Formula  Space group  Case  Method  Remark  Result
Pb₄Sn₃S₂Se₅  C2  Bi_Sn defect (next to 6 Se), 1 in 6  DFT (PBE)  -  theoretical gap between filled and empty levels 0.000 eV
SnSi₃  R3m  Cuᵢ× defect, 28-atom cell  AM05  -  theoretical gap between filled and empty levels 0.000 eV
In₃P₂Sb  P3m1  O_P defect (site 1 of 2), 1 in 8  PBE+D4  -  theoretical gap between filled and empty levels 0.000 eV
In₂AlSb₃  I4̄m2  S_Sb defect (next to 4 In), 1 in 15  DFT (PBE)  -  theoretical gap between filled and empty levels 0.000 eV
Sc₂O₃  R3̄c  As_O defect, 1 in 24  r2SCANh  -  theoretical gap between filled and empty levels 1.739 eV; net spin moment of the cell 1 μB; largest spin moment on one atom 0.338 μB
Ga₃NP₂  P3m1  -  HSE06+D3(BJ)  -  theoretical gap between filled and empty levels 0.137 eV
In₃AlN₄  P3m1  Nᵢ× defect, 32-atom cell  DFT (PBE)  -  theoretical gap between filled and empty levels 0.000 eV
In₅Ga₃N₈  P4̄  Ge_Ga defect (site 2 of 2), 1 in 6  RPBE+D3  -  theoretical gap between filled and empty levels 0.000 eV
marcasite-type RuSb2  Pnnm  Fe substituting for Ru, under -2.4% of biaxial strain in the (001) plane, 12.5% Fe  DFT (PBEsol)  -  theoretical gap between filled and empty levels 0.000 eV
WMoS₄  P6̄m2  V_Mo× defect, 24-atom cell  B3LYP  doubtful: the moment doesn't fit the electron count, so bands are partly filled on this k-mesh  theoretical gap between filled and empty levels 0.000 eV; net spin moment of the cell 1.5 μB; largest spin moment on one atom 0.181 μB
Ga4TeSe3  P3m1  As substituting for Se (site 2 of 3), 16.7% As  HSE06 hybrid DFT  -  theoretical gap between filled and empty levels 0.000 eV
Hf₂ZrSe₆  P3̄m1  -  rev-vdW-DF2  -  theoretical gap between filled and empty levels 0.162 eV